DFT results

Bi4 Sc4 Se3 Te1 [#107] by r2SCAN => density of states within about 0.4 eV of the Fermi level 0.278 states/eV per atom
AgBC4P4 [P-43m] by MVS => hole mass (harmonic mean over directions) 1.341 m_e
Cl8 Ge3 [#14] by DD-RSH-CAM+SOC => calculated band gap 3.56 eV
CsCu4Se3 [P4/mmm], neutral Se vacancy (4-fold site), 32-atom cell, from the pure elements by PBEsol => defect formation energy 2.47 eV
Nb2 O8 Sc1 Y1 [#3] by mBJ (remark: doubtful) => mean electron mass 2.71 electron masses
Pt4SSe7 [P3m1], neutral Li interstitial, 36-atom cell, from the pure elements by r²SCAN+D3(BJ) => defect formation energy -1.14 eV
Hf1 Mo1 Zr1 [#107], (100) surface, t_film = 6.7 Å by HSEsol => calculated band gap 0.00 eV
Be1 Cu2 Sn1 Te4 [#82] by vdW-DF3-opt2 => calculated gap between filled and empty levels 0.000 eV